DFT-r2SCAN predicts that the lithium scandium zirconium sulfide LiScZrS4 [Imma, #74] has a hole effective mass along the b axis of 0.92 m_0, a c-axis hole effective mass of 0.99 m_0 and a hole effective mass along the a axis of 1.1 m_0.

DFT-r2SCAN predicts that Sn-119 Mossbauer data on ordered Ta0.5Nb2.5Sn [P-4m2, #115] has a δ(Sn) relative to CaSnO3 or SnO2 of 1.37 mm/s, a Sn Mössbauer ΔEQ of -0.15 mm/s, a Vzz(Sn) of 1.77 ×10²¹ V/m² and a tin electric field gradient (EFG) asymmetry parameter of 0.02.

DFT-r2SCAN predicts that the rubidium titanium oxide Rb2Ti4O9 [C2/m, #12] has a bulk elastic modulus of 76 GPa.

DFT-r2SCAN predicts that Fe3Rh intermetallic [P4/mmm, #123] has a smallest iron–iron separation d_min of 2.54 Å and a Fe–Rh nearest-neighbor distance of 2.54 Å.